First-principles data

## yttrium aluminum arsenide (YAlAs2) (space group I41/amd)
r²SCAN+rVV10 results
total magnetic moment per atom: 0.00 μB per atom

## barium chromium ruthenium oxide (Ba2CrRuO6) (space group P-3m1)
r2SCAN meta-GGA results
maximum on-site magnetic moment: 2.17 μB
magnetic polarization J: 0.00 T

## nickel chromium sulfide (NiCr2S4) (space group C2/m), (20-1) facet
r2SCAN meta-GGA results
ionization potential (IP): 5.59 eV

## Rb2NiSe3 (space group Cmcm)
r2SCAN meta-GGA results
E_f: -0.89 eV per atom

## titanium vanadium nitride (TiVN2) (space group P4/nmm)
r2SCAN meta-GGA results
total magnetic moment per atom: 0.00 μB per atom

## Ge3MoN4 (space group P63)
r2SCAN meta-GGA results
atomic volume: 19.1 Å^3/atom

## B2FeO6V (space group R-3), transition: Curie
HSE06 fit to orders results
Curie temperature TC in the mean-field approximation (energy-mapping method, HSE06): 204 K
paramagnetic Curie temperature θp by energy-mapping analysis with HSE06: -151 K
magnon band width W_mag (HSE06 fit to spin configurations): 53 meV
magnon stiffness by total-energy mapping with HSE06: 151 meV Å²

## AsMn4Po2 (space group I4/mmm)
r2SCAN meta-GGA results
modulus of rigidity (G): 13 GPa
E: 31 GPa